Calculated properties

At the HSE06 on r²SCAN geometries level, an O atom (bonded to 3 Ga; 3.25 Å from the defect) at interstitial H (charge -1; as a hydroxyl; nearest metals Ga at 2.5 Å, Ga at 2.8 Å, Ga at 2.8 Å, Ga at 2.8 Å and Zn at 3.2 Å) in a-GaZnO (Ga:Zn = 5:1) (remark: such values missed their lab check; a learned potential made the glass; metals trap two of the electrons) shows a nuclear quadrupole coupling constant C_Q of ¹⁷O of 6.17 MHz.
At the LAK on r²SCAN geometries level, an O atom (bonded to 2 In and 2 Ga; 2.89 Å from the defect) at an O vacancy (charge +2; the missing O was bonded to 3 In and 1 Ga; nearest metals In at 2.3 Å, Ga at 2.4 Å, In at 2.5 Å, In at 3.2 Å and Ga at 3.5 Å) in amorphous In-Ga oxide (In:Ga = 2:1) (remark: such values missed their lab check; a learned potential made the glass) shows a nuclear quadrupole coupling constant C_Q of ¹⁷O of -5.63 MHz.